Simulation summary

PET-OMat-S (machine-learned potential) run on CsRbSnI6 [No. 216] (remark: doubtful: the cell and its end members may not have kept one structure) finished: ΔE_mix vs. Fm-3m Cs2SnI6 and Fm-3m Rb2SnI6 = 0.492 meV/atom